Relaxed structures from a DFT study of Ge on La's site next to Y on La's site in La2O3 (P-3m1)

They can include metastable forms, forms that only their symmetry keeps from distorting, and reference structures, such as a clean host or a free molecule. Many lattices were held, and may come from another functional. Learned potentials proposed many of the starting structures, and made any amorphous part.

A supercell with the defect (1 Ge, 46 La, 72 O and 1 Y atoms, charge -3), relaxed in r2SCAN:
120
Lattice="0 13.6321 0 11.8057 -6.816 0 0 -6.816 -12.254" pbc="T T T"
O 7.851 0.008 -12.251
O 9.876 -10.308 -12.189
O 3.922 -6.764 -12.247
O 5.807 -3.363 -12.245
O 9.532 -3.303 -12.125
O 0.011 -0.325 -12.099
La 11.791 -4.566 -10.93
La 5.917 -7.922 -10.766
La 9.806 -1.202 -10.796
La 3.917 2.283 -10.77
La 1.985 5.678 -10.793
La 11.774 -11.39 -10.668
La 9.89 -7.995 -10.745
La 3.886 -4.533 -10.704
La 7.853 -4.515 -10.747
La 1.873 -1.164 -10.69
La 5.847 -1.115 -10.72
La 7.91 2.25 -10.706
O 9.836 -5.681 -10.206
O 0.021 4.516 -10.23
O 7.859 -9.11 -10.142
O 5.844 -5.651 -10.081
O 1.945 1.123 -10.143
O 5.921 1.157 -10.07
O 3.973 4.571 -10.095
O 1.94 -5.684 -10.043
O 3.902 -2.262 -10.037
O 7.771 -2.244 -10.045
O 9.84 1.08 -10.034
O 11.791 -9.176 -9.942
O 5.913 -7.908 -8.356
O 9.853 -7.928 -8.364
O 11.794 -4.558 -8.446
O 9.808 -1.21 -8.373
O 7.857 -4.555 -8.312
O 5.867 -1.104 -8.268
O 3.926 2.278 -8.319
O 1.978 5.681 -8.337
O 3.872 -4.544 -8.229
O 1.912 -1.157 -8.196
O 11.77 2.233 -8.196
O 7.923 2.25 -8.244
La 9.882 -5.679 -7.686
La 1.903 1.149 -7.674
La 0 4.496 -7.719
La 3.962 4.571 -7.672
La 5.868 -5.678 -7.644
La 7.841 -2.284 -7.639
La 3.913 -2.243 -7.611
La 9.864 1.005 -7.578
La 5.899 1.176 -7.631
La 7.883 4.582 -7.633
La 1.905 7.907 -7.519
La 11.69 -9.111 -7.439
O 11.779 -6.596 -6.314
O 11.728 -0.405 -6.278
O 7.935 -0.054 -6.175
O 1.925 3.383 -6.153
O 5.861 3.466 -6.17
O 4.034 6.739 -6.225
O 7.898 -6.849 -6.08
O 9.841 -3.511 -6.14
O 5.922 -3.406 -6.145
O 3.994 0.048 -6.115
O 9.554 3.892 -6.101
O 2.121 -3.346 -6.012
La 1.896 5.592 -4.669
La 7.921 -4.565 -4.638
La 11.772 -4.621 -4.632
La 4.034 -4.455 -4.623
La 2.031 -1.125 -4.588
La 5.987 -1.067 -4.618
La 9.89 -1.113 -4.586
La 3.943 2.279 -4.642
La 7.974 2.359 -4.59
La 5.869 5.691 -4.626
Y 9.657 -7.938 -4.547
Ge 0.883 9.467 -4.538
O 2.041 7.869 -4.257
O 11.68 -8.53 -4.082
O 9.808 -5.769 -3.959
O 7.899 -2.286 -3.955
O 4.079 -2.198 -3.957
O 1.989 1.162 -3.963
O 5.949 1.203 -3.989
O 3.899 4.541 -3.971
O 5.951 7.957 -3.975
O 11.792 -2.341 -3.913
O 7.823 4.601 -3.887
O 9.662 1.039 -3.831
O 11.79 -4.59 -2.18
O 7.909 -4.55 -2.171
O 2.017 -1.082 -2.161
O 5.947 -1.087 -2.164
O 3.924 2.302 -2.188
O 9.77 5.636 -2.168
O 1.932 5.742 -2.216
O 5.833 5.707 -2.172
O 4.006 9.069 -2.235
O 9.842 -1.197 -2.087
O 7.822 2.328 -2.143
La 0.027 11.356 -1.783
La 1.99 8.037 -1.652
La 9.862 -5.733 -1.508
La 3.949 -2.287 -1.536
La 7.854 -2.298 -1.504
La 9.719 1.089 -1.504
La 1.96 1.155 -1.508
La 5.877 1.172 -1.514
La 0.013 4.51 -1.484
La 3.894 4.584 -1.515
La 7.81 4.57 -1.464
La 5.93 7.958 -1.504
O 11.731 2.226 -1.296
O 5.911 -3.417 -0.064
O 0 0.023 -0.05
O 7.802 0.04 -0.032
O 1.953 3.427 0
O 3.953 6.854 -0.03
O 2.245 10.262 -0.001
